Q: What does r2SCAN with spin–orbit coupling give for conduction electrons in Y$_{3}$TaO$_{7}$ (Cmcm, orthorhombic)?
A: The highest power factor over relaxation time (300 K) is 9.8 ×10¹⁰ W/(m K² s), the highest power factor over relaxation time (600 K) is 17 ×10¹⁰ W/(m K² s) and the highest power factor over relaxation time (900 K) is 19 ×10¹⁰ W/(m K² s).

Task: estimate the HSE06 with spin–orbit coupling result for BiInO$_{4}$ (P2/c, monoclinic).
Answer: undoped carriers of each sign (900 K) 1.1e+17 per cm³

Task: estimate the r2SCAN with spin–orbit coupling result for electrons in AgCd2AlTe4 (I-42m).
Answer: highest power factor over relaxation time (300 K) 1.3 ×10¹⁰ W/(m K² s), highest power factor over relaxation time (600 K) 3.6 ×10¹⁰ W/(m K² s) and highest power factor over relaxation time (900 K) 9.9 ×10¹⁰ W/(m K² s)

Task: estimate the PBEsol with spin–orbit coupling result for ThIrSi$_{3}$ (I4mm, tetragonal).
Answer: superconducting temperature at other mu star (0.10) 1.5 K and superconducting temperature at other mu star (0.16) 0.35 K

Task: estimate the r²SCAN result for CsNaGa2H8 (R-3).
Answer: highest phonon frequency 1875 cm-1, highest longitudinal phonon frequency at gamma 1875 cm-1, mean phonon frequency 703 cm-1, Debye temperature of the mean phonon frequency 1350 K, widest phonon gap 913 cm-1 and zero point energy 130.8 meV/atom

Task: estimate the r²SCAN result for BaO3 (Aea2).
Answer: non-polar reference's energy above the crystal 745 meV/atom

Q: What does r2SCAN with spin–orbit coupling give for electrons in CsNbF6 (R-3) (remark: The electrons are so heavy that they may hop rather than move in bands, which the calculation assumes)?
A: The highest power factor over relaxation time (300 K) is 2.8 ×10¹⁰ W/(m K² s), the highest power factor over relaxation time (600 K) is 1.6 ×10¹⁰ W/(m K² s) and the highest power factor over relaxation time (900 K) is 1.1 ×10¹⁰ W/(m K² s).

Q: What does r2SCAN+U give for Sr$_{4}$CoMn$_{2}$O$_{9}$ (P1, triclinic)?
A: The mean on site force constant (Sr) is 120 N/m, the mean on site force constant (Co) is 133 N/m, the mean on site force constant (Mn) is 486 N/m and the mean on site force constant (O) is 178 N/m.

Q: What does r²SCAN give for ZnAlAsSe (R3m, rhombohedral)?
A: The largest longitudinal e is 0.12 C/m², the largest longitudinal d is 1.0 pC/N, the largest shear d is 1.5 pC/N, the size of hydrostatic d is 1.3 pC/N, the largest longitudinal g is 10.9 mV m/N and the largest thickness coupling k2 is 0.1 %.

Task: estimate the r²SCAN result for CaZrO$_{3}$ (Cmcm, orthorhombic) (calculated at 600 K).
Answer: median free path (heat carriers) 4.2 nm, median speed (heat carriers) 3.7 km/s and median lifetime (heat carriers) 1.0 ps

Q: What does r2SCAN+U give for CsV(SO$_{4}$)$_{2}$ (P-3, trigonal)?
A: The volume is 15.3 Å³ per atom.

Q: What does r2SCAN with spin–orbit coupling give for conduction electrons in BaSr$_{2}$GaO$_{4}$F (I4/mcm, tetragonal)?
A: The Seebeck coefficient at 600 K (doping 1e+18 per cm³) is -469 μV/K, the Seebeck coefficient at 600 K (doping 1e+19 per cm³) is -274 μV/K and the Seebeck coefficient at 600 K (doping 1e+20 per cm³) is -108 μV/K.

Q: What does r²SCAN give for Zr$_{2}$Ti$_{2}$C$_{3}$ (C2/m, monoclinic)?
A: The plasma energy is 3.5 eV, the root mean square Fermi speed is 0.40 ×10⁶ m/s, the states of both spins at Fermi level is 0.37 per eV per atom, the electron phonon coupling lambda is 0.28, the transport electron phonon coupling is 0.31 and the phonon energy below which half of the transport coupling lies is 36 meV.

Q: What does r²SCAN give for DyPtAs (P6$_{3}$/mmc, hexagonal)?
A: The highest phonon energy is 31 meV.

Task: estimate the HSE06 with spin–orbit coupling result for holes in Cu2InBSe4 (I-4).
Answer: Seebeck coefficient at 300 K (doping 1e+18 per cm³) 517 μV/K, Seebeck coefficient at 300 K (doping 1e+19 per cm³) 328 μV/K, Seebeck coefficient at 300 K (doping 1e+20 per cm³) 166 μV/K and Seebeck coefficient at 300 K (doping 1e+21 per cm³) 70 μV/K

Task: estimate the r²SCAN result for SrZnZr$_{2}$N$_{4}$ (Cmcm, orthorhombic).
Answer: rms displacement along one axis at 298 K (Sr) 0.079 Å, rms displacement along one axis at 298 K (Zn) 0.064 Å, rms displacement along one axis at 298 K (Zr) 0.071 Å and rms displacement along one axis at 298 K (N) 0.074 Å